DFT results

With DFT (LDA), we obtain for Sc2TaCo [Imm2] (+1% biaxial strain in the (010) plane) a calculated band gap of 0.00 eV. Calculations on a sheet of antimony(III) sulfide (uniaxial strain εxx = -1.6%, x ∥ shortest lattice vector) with DFT-PBEsol yield a calculated band gap of 1.22 eV. Calculations on Rh2Pd3 [R-3m] with SG4 yield a calculated band gap of 0.00 eV. Calculations on Pb5ZnSeTe5 [P3m1] with DFT-r2SCAN yield a calculated band gap of 0.83 eV. With DD-r2SCANH, we obtain for Sr4MgS5 [I4/mmm] a calculated band gap of 3.90 eV. Calculations on NaZnBiSb [I4/mmm] with DFT-r2SCAN yield a calculated band gap of 0.00 eV. Calculations on CsIn5S8 [C2/m] with DFT-HSE06 yield a calculated band gap of 2.33 eV. With DFT-HSE06, we obtain for Ba2CuAs2 [Cmc21] a calculated band gap of 0.00 eV. Calculations on InAlBAs3 [Pm] (ordered Pm structure with 67% unlike-atom pairs) with DFT-HSE06 yield a calculated band gap of 0.46 eV. With HSE06+D3(BJ), we obtain for C4H6N2O4 [P-1] (remark: doubtful: the k-points may have missed a band edge, or a crossing of bands) a calculated band gap of 4.73 eV. With DFT-r2SCAN, we obtain for Mg2Ga [C2/m] a calculated band gap of 0.00 eV. Calculations on IrCu4Ag [P3m1] (+2% uniaxial strain along [11-20]) with HISS yield a calculated band gap of 0.00 eV. With rVV10, we obtain for LaTiNi2Ge2 [P-3m1] (+2% (0001) biaxial strain) a calculated band gap of 0.00 eV. With DFT-PBEsol, we obtain for PbSnCdTe3 [Imm2] a calculated band gap of 0.00 eV. With PBE0-1/3, we obtain for C30H18 [P21/c] (at 4 gigapascals) a calculated band gap of 4.07 eV. With DFT-PBEsol, we obtain for PuFe2Si2 [I4/mmm] (remark: not the ground state) a calculated band gap of 0.00 eV.